At the DFT (PBEsol) level, CdZn3S3Te [R3m, no. 160] (remark: without LO-TO splitting) shows a highest zone-center phonon frequency of 291 cm⁻¹.
According to DFT (r2SCAN), CoPdSi [P4/nmm] has a formation energy of -0.4 eV per atom.
At the DFT (PBEsol) level, Ga2Sb4N3P3 [P3m1, no. 156] shows a density of states within about 0.4 eV of the Fermi level of 0.360 states/eV per atom.
At the vdW-DF2 level, BiBr3 [P2_1/c, no. 14] (-0.5% [010] uniaxial strain) shows a mean electron effective mass of 0.66 electron masses.